compound	symmetry	theory	remark	result
FrTlCuF6	Imma, no. 74	r2SCAN	-	hole mass parallel to the c-axis 1.8 m_0; hole effective mass along [010] 2.6 m_0
HfW3Fe8	P3m1, no. 156	r2SCAN	-	enthalpy of formation 0.07 eV per atom
BiCrGeO6	P42nm	r2SCAN+U shifted to the HSE06 gap	-	ordinary index n_o at 589 nm (E ⊥ c) 2.34; refractive index n in the crystallographic c direction at λ = 589 nm 2.48
CaMg8Cu4	I4/mmm, no. 139	r2SCAN	metallic, and in good metals electrons carry most of the heat	K/G 2.12; longitudinal sound velocity 5.20 km/s; S-wave velocity V_S 2.80 km/s; mean sound velocity v_m 3.12 km/s; Debye temp. 350 K; minimal lattice thermal conductivity (k_min) 0.85 W/(m·K)
CsCuCrF6	Imma, no. 74	r2SCAN+U	elastically unstable	elastic stiffness C44 -1.5 GPa; elastic stiffness C55 28.0 GPa; elastic stiffness C66 14.7 GPa
ScPd8Te2	Immm, no. 71	r2SCAN	-	real part of the dielectric constant at a wavelength of 633 nm 2.5; imaginary part of the dielectric function at 633 nm 21
ordered Zn2Ga0.5Al2.5	C2/m, no. 12	r2SCAN	-	interband ε_2 at 3 eV 4.7; interband ε_2 at 5 eV 1.2
SrBOF3	P2_1/c, no. 14	r2SCAN	-	magnitude of the B quadrupole coupling constant 1.08 MHz; highest-frequency B NQR line 0.595 MHz; zz component of the O electric-field-gradient tensor in its principal axis system 9.01 ×10²¹ V/m²; η_Q(O) 0.56; magnitude of the O quadrupole coupling constant 5.58 MHz; highest-frequency O NQR line 1.59 MHz
ScMg2HfPd4	R-3m	r2SCAN	-	CIELAB lightness L* 69; CIELAB red-green coordinate a* 6; b* (CIELAB color) 4; chroma C* 7
HfTi5C5	C2/m	r2SCAN	-	average interband contribution to Im(ε) in the 800–2500 nm range 25
Li3AlF6	Pna21	HSE06	-	computed VBM–CBM gap 10.70 eV
Rh2Si	Fm-3m	r2SCAN	-	minimum rhodium–silicon bond distance d_min 2.41 angstrom
rubidium chlorate	R3m, no. 160	r2SCAN	-	K/G 1.77; longitudinal sound velocity 3.32 km/s; S-wave velocity V_S 1.88 km/s; mean sound velocity v_m 2.10 km/s; Debye temp. 241 K; minimal lattice thermal conductivity (k_min) 0.59 W/(m·K)
CuZrVS4	Imma, no. 74	r2SCAN	-	net magnetic moment μ 0.29 μB per atom
Zr2Te3	C2/m, no. 12	r2SCAN+rVV10	-	free-carrier plasma frequency 3.30 eV; root-mean-square Fermi velocity 4.66 ×10⁵ m/s; bulk resistivity × electron mean free path 22.0 ×10⁻¹⁶ Ω m²; lowest free-carrier plasma energy 2.62 eV; ω_p,max 3.69 eV; resistivity × MFP along the best axis 18.3 ×10⁻¹⁶ Ω m²
LaRuPO	P4/nmm, no. 129	r2SCAN	-	zz component of the La electric-field-gradient tensor in its principal axis system 1.51 ×10²¹ V/m²; η_Q(La) 0.00; magnitude of the La quadrupole coupling constant 7.54 MHz; highest-frequency La NQR line 1.62 MHz; zz component of the Ru electric-field-gradient tensor in its principal axis system 5.12 ×10²¹ V/m²; η_Q(Ru) 0.00
YAuZn2Al	Imm2, no. 44	r2SCAN	-	mean atomic volume 18.7 A^3/atom
Tl2PuTe2O8	P-1, no. 2	r2SCAN+rVV10	-	magnitude of the Pu spin magnetic moment with spin-orbit coupling 1.55 μB
Mg2CdZn2Se5	Imm2	r2SCAN+rVV10	-	energy offset between the first and second valence bands 0.10 eV
ordered ScRhGa1.5Al0.5	Cm, no. 8	r2SCAN	-	electron occupation of the 4p subshell per gallium atom 2.3; band center ε_4p − E_F of occupied Ga states -3.13 eV; electron occupation of the 3p subshell per aluminum atom 2.2; band center ε_3p − E_F of occupied Al states -3.19 eV
C16H12N2NiO5	P-1, no. 2	HSE06	-	computed smallest direct band-gap energy E_g,dir 3.56 eV
Ba2PdAg3Sb4	P-4m2	r2SCAN+rVV10	-	mean atomic volume 26.1 A^3/atom
Ca4AuInN2	Amm2	r2SCAN	-	computed VBM–CBM gap 0.00 eV
Na4AlSbO6	C2, no. 5	r2SCAN	-	mean net atomic charge of Na from Bader analysis 0.86 e; mean net atomic charge of Al from Bader analysis 2.57 e; mean net atomic charge of Sb from Bader analysis 2.95 e; mean net atomic charge of O from Bader analysis -1.49 e